Simulation summary

## PdCu2Sb2 (palladium copper antimonide) (C2/m, No. 12)
r2SCAN+rVV10 results
energy of formation: -0.2 eV/atom

## Sn12Ge5 (tin germanide) (Fd-3m, No. 227)
DFT (r2SCAN) results
volume: 36 Å³/atom

## Ca3Fe2Si4O14 (C2/c)
r2SCAN+U results
gain of a spin spiral over the lowest collinear order: 0.0 meV per magnetic atom
angle from collinear of the spiral's nearest spins that turn: 0.00 °
twist of the spin spiral: 0 ° per nm

## CuMn2Cr2VS8 (Imm2, No. 44), (013) slab
DFT (r2SCAN) results
surface energy: 0.6 J/m2

## Ag2CdSnTe2Se2 (Fmm2, No. 42)
HSEsol results
net moment: 0.0 μB/atom

## MnAl2VTeSe4 (Pm, No. 6)
DFT (r2SCAN) results
energy of formation: -0.9 eV/atom

## GaSnO2 (gallium tin oxide) (P-3, No. 147)
r2SCAN+rVV10 results
largest atomic moment: 0.13 μB
magnetisation: 0.02 T
size of the spin polarisation at Fermi level: 11 %

## Fe2CuAuP2 (iron copper gold phosphide) (Cm, No. 8)
r2SCAN+rVV10 results
remark: the magnetic order is undecided
largest atomic moment: 2.57 μB
magnetisation: 0.17 T
size of the spin polarisation at Fermi level: 21 %
lead of parallel spins over the best other order: -44 meV per magnetic atom

## orthorhombic bismuth triselenide (Pnma, No. 62)
G0W0 from r2SCAN (with r2SCAN's spin-orbit coupling added) results
theoretical least direct gap by G0W0 with spin-orbit coupling: 1.01 eV
theoretical excess of the least direct gap over the band gap by G0W0 with spin-orbit coupling: 0.00 eV

## TiTaO4 (titanium tantalum oxide) (I4_1md, No. 109)
r2SCAN+U results
volume: 11 Å³/atom

## ScCoPdIn intermetallic (P4/nmm, No. 129)
r2SCAN+rVV10 results
energy of formation: -0.6 eV/atom

## CoRhZn2 intermetallic (I4/mmm, No. 139)
DFT (r2SCAN) results
shear modulus: 60 GPa
Young's modulus: 160 GPa

## Ti6MnGe (R3m)
DFT (r2SCAN) results
density: 5.39 g/cm³
energy above competing phases: 120 meV/atom
cohesive energy: 4.56 eV/atom
states at Fermi level: 0.38 per eV per atom

## Mg3SiPN5 (P2_1/c, No. 14)
r2SCAN+rVV10 results
volume: 11 Å³/atom

## Ti3MoN5 (titanium molybdenum nitride) (Cm, No. 8)
DFT (r2SCAN) results
volume: 10 Å³/atom

## AlSiNSeF2 (C2, No. 5)
r2SCAN+rVV10 results
net moment: 0.0 μB/atom